When GaBC (P-6m2) is calculated with DFT-PBE, the unit-cell edge length a is 2.749 Å, the length of lattice vector c is 4.995 Å, the ρ is 4.700 g cm⁻³ and the average distance from each atom to its closest neighbor is 1.975 Å.

We ran HSE06@PBE on Cd$_{4}$SeTe$_{3}$ (Cm) and found that its computed VBM–CBM gap is 1.14 eV.